DFT results

With r²SCAN+U, we obtain for BaCoRuO<sub>5</sub> (space group P-1) a shear modulus μ of 54.6 GPa, an E of 136 GPa, a negative ratio of transverse to axial strain of 0.25, a calculated density of 6.03 g/cc, an inverse volume compressibility of 76.5 GPa and a universal elastic anisotropy index of 1.9.
With r2SCAN meta-GGA, we obtain for SmPtF<sub>7</sub> (space group P2<sub>1</sub>/c) a shear modulus μ of 29.9 GPa, an E of 75.4 GPa, a negative ratio of transverse to axial strain of 0.26, a calculated density of 6.04 g/cc, an inverse volume compressibility of 49.6 GPa and a universal elastic anisotropy index of 2.9.
Calculations on Mo<sub>3</sub>Al<sub>2</sub>Ge<sub>4</sub> (space group C2) with r2SCAN meta-GGA yield a shear modulus μ of 127 GPa, an E of 308 GPa, a negative ratio of transverse to axial strain of 0.21, a calculated density of 7.81 g/cc, an inverse volume compressibility of 177 GPa and a universal elastic anisotropy index of 0.05.
With r2SCAN meta-GGA, we obtain for MgRhBi (space group F-43m) a shear modulus μ of 31.2 GPa, an E of 84.1 GPa, a negative ratio of transverse to axial strain of 0.35, a calculated density of 8.70 g/cc, an inverse volume compressibility of 91.8 GPa and a universal elastic anisotropy index of 0.00.
With r²SCAN+rVV10, we obtain for Ba<sub>4</sub>CuInS<sub>6</sub> (space group P2<sub>1</sub>/c) a shear modulus μ of 23.6 GPa, an E of 59.0 GPa, a negative ratio of transverse to axial strain of 0.25, a calculated density of 4.65 g/cc, an inverse volume compressibility of 38.5 GPa and a universal elastic anisotropy index of 0.29.
Calculations on LaTi(PO<sub>4</sub>)<sub>2</sub> (space group C2) with r²SCAN+U yield a shear modulus μ of 47.4 GPa, an E of 120 GPa, a negative ratio of transverse to axial strain of 0.27, a calculated density of 4.04 g/cc, an inverse volume compressibility of 80.2 GPa and a universal elastic anisotropy index of 0.88.
With r2SCAN meta-GGA, we obtain for NdTiGe (space group P4/nmm) a shear modulus μ of 48.6 GPa, an E of 121 GPa, a negative ratio of transverse to axial strain of 0.24, a calculated density of 6.46 g/cc, an inverse volume compressibility of 78.4 GPa and a universal elastic anisotropy index of 0.45.
With r2SCAN meta-GGA, we obtain for Sc<sub>4</sub>AsPSe<sub>2</sub> (space group P2/m) a shear modulus μ of 61.2 GPa, an E of 150 GPa, a negative ratio of transverse to axial strain of 0.22, a calculated density of 4.59 g/cc, an inverse volume compressibility of 90.5 GPa and a universal elastic anisotropy index of 0.39.
Calculations on InAlN<sub>2</sub> (space group I-42d) with r2SCAN meta-GGA yield a shear modulus μ of 88.8 GPa, an E of 228 GPa, a negative ratio of transverse to axial strain of 0.28, a calculated density of 5.54 g/cc, an inverse volume compressibility of 173 GPa and a universal elastic anisotropy index of 1.2.
Calculations on Ag3Zn4F12 (space group Im-3) with r2SCAN meta-GGA yield a shear modulus μ of 29.7 GPa, an E of 81.0 GPa, a negative ratio of transverse to axial strain of 0.37, a calculated density of 5.52 g/cc, an inverse volume compressibility of 101 GPa and a universal elastic anisotropy index of 0.00.
Calculations on Rb2PtH6 (space group Fm-3m) with r2SCAN meta-GGA yield a shear modulus μ of 7.7 GPa, an E of 19.8 GPa, a negative ratio of transverse to axial strain of 0.30, a calculated density of 4.02 g/cc, an inverse volume compressibility of 16.2 GPa and a universal elastic anisotropy index of 0.01.
Calculations on Sc<sub>3</sub>NiPd<sub>2</sub>Al<sub>3</sub> (space group P-62m) with r2SCAN meta-GGA yield a shear modulus μ of 31.4 GPa, an E of 86.6 GPa, a negative ratio of transverse to axial strain of 0.38, a calculated density of 5.32 g/cc, an inverse volume compressibility of 117 GPa and a universal elastic anisotropy index of 3.8.